Simulation summary

| formula | symmetry | theory | remark | energy of mixing from RuPdO4 and RuPtO4 in the Cmmm structure [meV/atom] |
|---|---|---|---|---|
| O8 Pd1 Pt1 Ru2 | Immm, No. 71 | r2SCAN+SOC | doubtful: the cell and its end members may not have kept one structure | 6.062 |